Simulation summary

harmonic transition-state theory on rev-vdW-DF2 run on SiHI(ads) → SiH(ads) + I(ads) on hexagonal MoSi2(10-11) (Si termination) (remark: this method missed its lab check on barriers; the surface itself rearranges) finished: log10(kf/s⁻¹) at 200 °C = 9.2, log10(kf/s⁻¹) at 300 °C = 9.8, log10(kf/s⁻¹) at 400 °C = 10.2, log10 of the backward rate constant in site⁻¹ s⁻¹ at 300 °C and unit coverages = 4.6
rev-vdW-DF2 run on Me-amd* + SiCl3* formation from SiCl3N(C(CH3)(NCH3))(CH3)* on (100)-oriented, Co/Si-terminated CoSi, Me-amd: N,N'-dimethylacetamidinate (remark: not checked against measurements; a lower, chelated state may have been missed) finished: reaction energy at infinite separation of the adsorbed species = -1.64 eV
rev-vdW-DF2 run on reaction MoCp(CO)2(NO)* → Mo(CO)2(NO)* + (Cp)* on Mo(110) precovered with 4.6 H per nm², 1.75 nm² cell (remark: DFT didn't follow the whole path) finished: r(Mo···C) of the scissile bond in the transition structure = 2.30 Å, rigid-slab imaginary frequency at the first-order saddle point, given as a positive number = 70 cm^-1, net Bader charge of the adsorbate at the transition state = -2.84 e, ZPE correction to the forward barrier = -0.13 eV
LAK on r²SCAN geometries run on a-In–Ga–Zn–O with cation ratio In:Ga:Zn = 10:1:1, O atom (bonded to 3 In; 3.03 Å from the defect) at an O vacancy (charge +2; the missing O was bonded to 3 In and 1 Zn; nearest metals Zn at 2.1 Å, In at 2.2 Å, In at 2.3 Å, In at 2.3 Å and Ga at 3.4 Å) (remark: such values missed their lab check; a learned potential made the glass) finished: ¹⁷O quadrupolar coupling constant C_Q = 5.26 MHz
r²SCAN-D4//ωB97X-D3(BJ) run on the gas-phase dissociation RhCp(CO)(NMe3) → RhCp(CO) + NMe3 (remark: not checked against measurements; a ground state's spin is unsure) finished: bond dissociation energy at 0 K = 1.51 eV
RPBE//rev-vdW-DF2 run on the reaction CH3CHCHC* → CH2CHCHC* + H* on Si-terminated Mo3Si(110) finished: activation barrier relative to the adsorbed reactant = 1.38 eV
RPBE run on Σ37 (610)[001] symmetric tilt grain boundary in rock-salt TiN (remark: not checked against measurements; the work of separation may be too high; may not be converged) finished: separation work = 0.89 J m⁻²
DFT-r2SCAN run on near-interfacial (V_O + NH) defect in a-SiO2/a-InGaZnO4 heterostructure model 2, 1.2 Å into the amorphous InGaZnO4 from interface 1 (remark: one site in one model; shallow levels aren't counted) finished: charge state stable throughout the band gap of amorphous InGaZnO4 = 0.00 e
CCSD(T)//ωB97X-D3(BJ) run on gaseous Te(SH), name: (sulfanyl)tellurium (remark: not checked against measurements; a ground state's spin is unsure) finished: adiabatic ionization potential = 8.51 eV
ωB97M-V//ωB97X-D3(BJ) run on gaseous HfCpH2, name: (cyclopentadienyl)dihydridohafnium (remark: not checked against measurements) finished: vertical ionization energy = 6.61 eV, adiabatic ionization potential = 6.32 eV, VEA = 0.23 eV
DD-r²SCAN run on corundum (Al2O3), P incorporated on the O sublattice, in its lowest form at each charge (remark: not checked against measurements) finished: acceptor level (0/−) above Ev = 5.63 eV, rate of change with pressure of ET − EV for the (0/-1) level = 18 meV/GPa, pressure coefficient of the (0/-1) transition level relative to the conduction band, as depth below the CBM = 33 meV/GPa
ωB97M-V//ωB97X-D3(BJ) run on the gas-phase dissociation Al(nPr)Cl⁺ → Al(nPr)⁺ + Cl (remark: not checked against measurements) finished: ΔE of dissociation at 0 K = 4.46 eV
r²SCAN+rVV10 run on otherwise H-terminated Si(001)-(2×1), reaction SiH2CH3* + H* → SiH2* + CH4(g) (elimination from an adsorbed fragment; the group's CH3 leaves with the other site's H) at the two atoms of one dimer (Ge-SiH2CH3 and Ge-H), 2.36 nm² cell finished: R(C-H) in the transition-state geometry, new bond = 1.24 Å, TS bond length of the Si–C bond that is cleaved = 2.13 Å, TS bond length of the Ge–H bond that is cleaved = 2.10 Å, lower bound on the magnitude of the imaginary frequency at the transition state = 575 cm^-1
r²SCAN+rVV10 run on Y2Si2O7 glass, reaction Si-O + H2O → Si-OH + H-O of one molecule with one Si-O bond, at one 1.62 Å bond picked for a low transition state, with the attacked Si bonded to 4 O, and the leaving O to 1 Si and 2 Y at angles of 94° and 126° to the bond, before the molecule comes (remark: a learned potential made the glass) finished: attacked-Si Bader charge = 3.22 e, leaving O Bader charge = -1.57 e
DFT-HSE06 run on rutile SnO2 (P42/mnm), Mg on Sn's site, charge -1, spin 1/2, about Cs symmetry, nucleus: Sn with 6 O at 2.01 to 2.14 Å, 2.14 Å from the atom with the most spin (remark: the isotropic part lacks core polarization) finished: a_iso(¹¹⁹Sn) = 137 MHz, axial component b of the tin-119 hyperfine tensor (A∥ = A_iso + 2b) = 5.59 MHz
DFT-r2SCAN run on Ge (Fd-3m) with In on 1.56% of the Ge sites (6.8×10²⁰ cm⁻³), periodic array of neutral dopants, at the undoped r2SCAN lattice, no spin-orbit coupling, conduction band edge taken at L (remark: not checked against measurements) finished: Ec(Γ) − E_CBM in the undoped host = -0.062 eV, doping-induced shift of the Γ valley relative to the conduction band edge = 0.011 eV, height of the valley at 0.81 of the Γ-to-X distance above the bottom of the conduction band in the pure host = 0.346 eV, Δ-valley shift with respect to the CB edge due to doping (valley at 0.81 of Γ→X) = -0.009 eV